Simulation summary

ωB97M-V//r2SCAN+rVV10 with a CCSD(T) cluster correction gives the etch step (*Si)2(*SiH)SiH + H2(g) → (*Si)(*SiH)SiH2 + *SiH (H2 breaking the Si-Si back bond) on Si(100)-(2×1), with one H on each dimer atom (1.18 nm² cell) (remark: not checked against measurements) an adsorption energy before reaction (negative if bound) of -0.07 eV and a reaction energy (from the separated reactants to the product) of 0.54 eV.
HSE06-D3(BJ)//r2SCAN+rVV10 predicts that the ligand transfer F* + AlCl(CH3)2 → Cl* + AlF(CH3)2, which hands Cl to a top Si atom (originally bonded to 3 O and 1 F) on α-cristobalite SiO2(101), θ(F) = 4.9 nm⁻² (simulation cell with a 1.63 nm² cross-section parallel to the surface) (remark: not checked against measurements) has an adsorption energy before reaction (negative if bound) of -0.60 eV and a reaction energy (from the separated reactants to the separated products) of 0.27 eV.